Computed values

1. orthorhombic CoNiY2Zn in Imm2, no. 44: r2SCAN average Bader charge of Y 1.49 e, average Bader charge of Co -1.13 e, average Bader charge of Ni -1.20 e, average Bader charge of Zn -0.64 e
2. orthorhombic C2Er2Re in Pnma, no. 62: r2SCAN average Bader charge of Er 1.66 e, average Bader charge of Re 0.07 e, average Bader charge of C -1.70 e
3. La2NiP2 in P63/mmc: r2SCAN average Bader charge of La 1.64 e, average Bader charge of Ni -0.27 e, average Bader charge of P -1.50 e
4. rhombohedral GaSe3Te4Y8 in R-3m, no. 166: r2SCAN+rVV10 average Bader charge of Y 1.66 e, average Bader charge of Ga -2.32 e, average Bader charge of Te -1.47 e, average Bader charge of Se -1.70 e
5. trigonal AgCl6RbSb in P312, no. 149: r2SCAN+rVV10 average Bader charge of Rb 0.88 e, average Bader charge of Ag 0.65 e, average Bader charge of Sb 1.96 e, average Bader charge of Cl -0.58 e
6. FePd8Ag2 in C2/m: r2SCAN average Bader charge of Fe 0.89 e, average Bader charge of Pd -0.14 e, average Bader charge of Ag 0.12 e
7. tetragonal Cl5RbSn2 in I4/mcm, no. 140: r2SCAN+rVV10 average Bader charge of Rb 0.87 e, average Bader charge of Sn 1.32 e, average Bader charge of Cl -0.70 e
8. hexagonal Hf3Pd2Zn3 in P-62m, no. 189: r2SCAN average Bader charge of Hf 1.61 e, average Bader charge of Pd -1.67 e, average Bader charge of Zn -0.50 e
9. orthorhombic AuCu6Zn5 in Immm, no. 71: r2SCAN average Bader charge of Cu -0.07 e, average Bader charge of Au -0.72 e, average Bader charge of Zn 0.23 e
10. HfPdSi in P-62m: r2SCAN average Bader charge of Hf 1.67 e, average Bader charge of Pd -0.96 e, average Bader charge of Si -0.71 e
11. monoclinic Br5CaCsHg in C2/c, no. 15: r2SCAN+rVV10 average Bader charge of Cs 0.86 e, average Bader charge of Ca 1.57 e, average Bader charge of Hg 0.72 e, average Bader charge of Br -0.63 e
12. Ni2PtUO8 in Cmmm: r2SCAN+U average Bader charge of Ni 1.45 e, average Bader charge of Pt 1.87 e, average Bader charge of U 3.03 e, average Bader charge of O -0.98 e
13. SrMnCl4 in I41/amd: r2SCAN+U+rVV10 average Bader charge of Sr 1.66 e, average Bader charge of Mn 1.42 e, average Bader charge of Cl -0.77 e
14. hexagonal Al3FeSn2Zr3 in P-62m, no. 189: r2SCAN average Bader charge of Zr 1.29 e, average Bader charge of Fe -2.86 e, average Bader charge of Al 0.99 e, average Bader charge of Sn -1.99 e
15. Zr6ON5 in C2/m: r2SCAN average Bader charge of Zr 1.92 e, average Bader charge of O -1.53 e, average Bader charge of N -2.00 e
16. monoclinic C3H3NO2S2 in P2_1/c, no. 14: r2SCAN+rVV10 average Bader charge of C -0.06 e, average Bader charge of H 0.14 e, average Bader charge of O -0.55 e, average Bader charge of N 0.19 e, average Bader charge of S 0.34 e